crystal	method	remark	thermochemical onset at 0 K [eV]
the gas-phase dissociative ionization e⁻ + RhMeCl → RhMe + Cl⁺ + 2 e⁻	CCSD(T)//ωB97X-D3(BJ)	not checked against measurements; a ground state's spin is unsure	16.21